Compound; Symmetry; Case; Method; Result
marcasite-type RuN2 (1 0 0) surface; -; 10.2 Å film; DFT (PBEsol); "avg. NN distance rNN 1.517 angstrom; film thickness (nucleus to nucleus) 8.643 angstrom; shortest interatomic distance 1.216 angstrom"
Co3NiCu3 intermetallic; No. 44; (0 1 0) surface plane, 5.2 Å film; DFT (PBEsol); "avg. NN distance rNN 2.413 angstrom; film thickness (nucleus to nucleus) 3.532 angstrom; shortest interatomic distance 2.318 angstrom"
CoAsS (0 1 0) surface; No. 29; 11.0 Å film; hybrid DFT (HSE06); "avg. NN distance rNN 2.227 angstrom; film thickness (nucleus to nucleus) 9.573 angstrom; shortest interatomic distance 2.139 angstrom"
LaY4Se5 (lanthanum yttrium selenide); No. 166; (11-20) surface plane, 6.1 Å film; DFT (r2SCAN); "avg. NN distance rNN 2.826 angstrom; film thickness (nucleus to nucleus) 4.316 angstrom; shortest interatomic distance 2.736 angstrom"
InSn2Te3 (indium tin telluride); No. 164; (11-20) surface plane, 6.6 Å film; DFT (r2SCAN); "avg. NN distance rNN 3.042 angstrom; film thickness (nucleus to nucleus) 4.686 angstrom; shortest interatomic distance 2.973 angstrom"
BaPdSn; P213; (001) surface, 14.2 Å film; DFT (PBEsol); "avg. NN distance rNN 2.763 angstrom; film thickness (nucleus to nucleus) 12.56 angstrom; shortest interatomic distance 2.579 angstrom"
LiCaGaN2 (lithium calcium gallium nitride); No. 14; (0 1 0) surface plane, 6.9 Å film; hybrid DFT (HSE06); "avg. NN distance rNN 2.012 angstrom; film thickness (nucleus to nucleus) 5.277 angstrom; shortest interatomic distance 1.828 angstrom"
MgYPdAu intermetallic; No. 216; (1 1 0) surface plane, 4.8 Å film; DFT (r2SCAN); "avg. NN distance rNN 2.737 angstrom; film thickness (nucleus to nucleus) 2.645 angstrom; shortest interatomic distance 2.702 angstrom"
LuAuSi; P-6m2; (11-20) surface, 4.3 Å film; DFT (r2SCAN); "avg. NN distance rNN 2.641 angstrom; film thickness (nucleus to nucleus) 2.476 angstrom; shortest interatomic distance 2.535 angstrom"
TlAuI6; C2/m; (010) surface, 11.2 Å film; DFT (r2SCAN); "avg. NN distance rNN 2.826 angstrom; film thickness (nucleus to nucleus) 9.519 angstrom; shortest interatomic distance 2.568 angstrom"
Zr6AlAs2 (zirconium aluminum arsenide); -; (10-10) film, about 13 Å thick (on the ordered crystal's own axes), with Ti for the outermost Zr; DFT (PBEsol); "avg. NN distance rNN 2.741 angstrom; thickness d from the bottommost to the topmost atom 10.58 angstrom; distance from a substituted site to the nearest host atom in the film 2.694 angstrom"
Rb2AgVSe4 (rubidium silver vanadium selenide); No. 70; (1 0 0) surface plane, 7.4 Å film; DFT (r2SCAN); "avg. NN distance rNN 2.637 angstrom; film thickness (nucleus to nucleus) 7.167 angstrom; shortest interatomic distance 2.248 angstrom"